Computed values

amorphous SiO2 with 4.1 OH per nm², etch step (*O)2SiF2 + H2O(g) → (*O)SiF2(OH) + *OH (H2O breaking the Si-O back bond; once the site has reacted with 1 HF), at a site where one Si atom starts bonded to F at 1.57, F at 1.58, O at 1.59, O at 1.61 Å, 1.45 nm² cell / transition-state theory on ωB97M-V//r²SCAN+rVV10 with a CCSD(T) cluster correction (remark: r2SCAN+rVV10 missed its lab check on barriers; one patch of a glass that a learned potential made; one site of one small amorphous model; the surface is metastable, as it has a lower form) / log10 r (r in s⁻¹ per free site) from the gas phase at 1 Torr, 25 °C: -10.5 / log10 r (r in s⁻¹ per free site) from the gas phase at 1 Torr, 250 °C: -5.2 / log10 r (r in s⁻¹ per free site) from the gas phase at 1 Torr, 600 °C: -2.3 / log10 of the rate coefficient in s⁻¹ for crossing the activation barrier from the adsorbed state, 25 °C: -10.1 / log10 of the rate coefficient in s⁻¹ for crossing the activation barrier from the adsorbed state, 250 °C: -0.6 / log10 of the rate coefficient in s⁻¹ for crossing the activation barrier from the adsorbed state, 600 °C: 4.4
otherwise H-passivated Si(111) surface, reaction SiCl4(g) → SiCl3* + Cl* (dissociative adsorption) at two neighbouring top atoms (bare Si and bare Si), A = 1.15 nm² per surface cell / transition-state theory on r²SCAN+rVV10 (remark: this method missed its lab check on barriers) / log10 r (r in s⁻¹ per free site), from the gas phase at 1 Torr and 400 °C: -0.2 / log10 r (r in s⁻¹ per free site), from the gas phase at 1 Torr and 600 °C: 0.3 / log10 r (r in s⁻¹ per free site), from the gas phase at 1 Torr and 800 °C: 0.7 / log10 r (r in s⁻¹ per free site), from the gas phase at 1 Torr and 1000 °C: 1.0 / lg(k/s⁻¹), adsorbed state → TS, at 400 °C: 8.2 / lg(k/s⁻¹), adsorbed state → TS, at 600 °C: 9.2
fluorinated α-Al<sub>2</sub>O<sub>3</sub>(0001) with 15.3 F/nm², ligand transfer F* + SiCl4 → Cl* + SiFCl3, which hands Cl to a top Al atom (originally bonded to 3 O and 3 F), surface area of 1.37 nm² per cell / transition-state theory on rev-vdW-DF2//r²SCAN+rVV10 (remark: r2SCAN+rVV10 missed its lab check on barriers; a higher saddle may lie on the way; a surface atom is also pulled from its site) / log10 r (r in s⁻¹ per free site) from the gas phase at 1 Torr, 150 °C: -30.2 / log10 r (r in s⁻¹ per free site) from the gas phase at 1 Torr, 250 °C: -24.1 / log10 r (r in s⁻¹ per free site) from the gas phase at 1 Torr, 350 °C: -19.9 / log10 of the rate coefficient in s⁻¹ for crossing the activation barrier from the adsorbed state, 150 °C: -21.9 / log10 of the rate coefficient in s⁻¹ for crossing the activation barrier from the adsorbed state, 250 °C: -15.4 / log10 of the rate coefficient in s⁻¹ for crossing the activation barrier from the adsorbed state, 350 °C: -10.9
Si0.5Ge0.5(100), with OH on each dimer's Si and H on its Ge, on alternate sides of the row, etch step (*Ge)(*GeH)(*Si)Si(OH) + HBr(g) → (*Ge)(*GeH)(*Si)SiBr + H2O(g) (HBr replacing OH), at the Si that starts bonded to O at 1.66, Si at 2.36, Ge at 2.40 and Ge at 2.47 Å, whose 1.66 Å bond breaks, 1.22 nm² cell / transition-state theory on HSE06-D3(BJ)//r²SCAN+rVV10 with a CCSD(T) cluster correction (remark: r2SCAN+rVV10 missed its lab check on barriers; one random arrangement of the alloy) / log₁₀ of the barrier-crossing rate (s⁻¹ per free site) from the gas phase at 25 °C and 1 Torr: -6.4 / log₁₀ of the barrier-crossing rate (s⁻¹ per free site) from the gas phase at 250 °C and 1 Torr: -2.8 / log₁₀ of the barrier-crossing rate (s⁻¹ per free site) from the gas phase at 600 °C and 1 Torr: -0.8 / log₁₀[k(25 °C)/s⁻¹] for reaction from the adsorbed complex: -2.4 / log₁₀[k(250 °C)/s⁻¹] for reaction from the adsorbed complex: 3.9 / log₁₀[k(600 °C)/s⁻¹] for reaction from the adsorbed complex: 7.2